Simulation summary

Within r2SCAN, interstitial B in ThUCu4Si4 (space group P4/mmm) is found to have a single-atom boron binding energy in the host of -1.92 eV, a relaxation volume Ω_rel of an interstitial boron atom of 11.2 Å³ and a Δμ_tot of the cell upon incorporation of a single B atom of 0.12 μ_B.

Within r2SCAN, interstitial B in Sr3Sn5 (space group Cmcm) is found to have a single-atom boron binding energy in the host of -2.00 eV, a relaxation volume Ω_rel of an interstitial boron atom of 4.7 Å³ and a Δμ_tot of the cell upon incorporation of a single B atom of 0.00 μ_B.

An interstitial boron atom in dihafnium selenide (space group P63/mmc) was studied in r2SCAN, where its single-atom boron binding energy in the host equals 1.03 eV, its relaxation volume Ω_rel of an interstitial boron atom equals 8.1 Å³ and its Δμ_tot of the cell upon incorporation of a single B atom equals 0.00 μ_B.

An interstitial boron atom in CaNi4Zn (space group P-6m2) was studied in r2SCAN, where its single-atom boron binding energy in the host equals -0.21 eV, its relaxation volume Ω_rel of an interstitial boron atom equals 17.9 Å³ and its Δμ_tot of the cell upon incorporation of a single B atom equals -1.52 μ_B.

An interstitial boron atom in HoNi2Al5 (space group Immm) was studied in r2SCAN (remark: 4f moments left out), where its single-atom boron binding energy in the host equals -1.40 eV, its relaxation volume Ω_rel of an interstitial boron atom equals 5.3 Å³ and its Δμ_tot of the cell upon incorporation of a single B atom equals 0.00 μ_B.

Within r2SCAN, an interstitial boron atom in monoclinic Nb6C5 is found to have a single-atom boron binding energy in the host of -0.10 eV, a relaxation volume Ω_rel of an interstitial boron atom of 2.6 Å³ and a Δμ_tot of the cell upon incorporation of a single B atom of 0.00 μ_B.

Interstitial B in Pt7Ag3 (space group Amm2) was studied in r2SCAN, where its single-atom boron binding energy in the host equals 1.06 eV, its relaxation volume Ω_rel of an interstitial boron atom equals 9.3 Å³ and its Δμ_tot of the cell upon incorporation of a single B atom equals 0.00 μ_B.

Within r2SCAN, an interstitial boron atom in β-gadolinium molybdate (space group P-421m) is found to have a single-atom boron binding energy in the host of -0.72 eV, a relaxation volume Ω_rel of an interstitial boron atom of -2.6 Å³ and a Δμ_tot of the cell upon incorporation of a single B atom of 1 μ_B.

An interstitial boron atom in V3N2 (space group R-3c) was studied in r2SCAN, where its single-atom boron binding energy in the host equals -1.20 eV, its relaxation volume Ω_rel of an interstitial boron atom equals 5.2 Å³ and its Δμ_tot of the cell upon incorporation of a single B atom equals 0.00 μ_B.

Within r2SCAN, an interstitial boron atom in Zr3N (space group R-3c) is found to have a single-atom boron binding energy in the host of 0.66 eV, a relaxation volume Ω_rel of an interstitial boron atom of 5.7 Å³ and a Δμ_tot of the cell upon incorporation of a single B atom of 0.00 μ_B.

An interstitial boron atom in Ti4TaN4 (space group I4/m) was studied in r2SCAN, where its single-atom boron binding energy in the host equals 1.06 eV, its relaxation volume Ω_rel of an interstitial boron atom equals 4.8 Å³ and its Δμ_tot of the cell upon incorporation of a single B atom equals 0.00 μ_B.

Interstitial B in Ni9GaB8 (space group Cmcm) was studied in r2SCAN, where its single-atom boron binding energy in the host equals -1.61 eV, its relaxation volume Ω_rel of an interstitial boron atom equals 7.1 Å³ and its Δμ_tot of the cell upon incorporation of a single B atom equals 0.00 μ_B.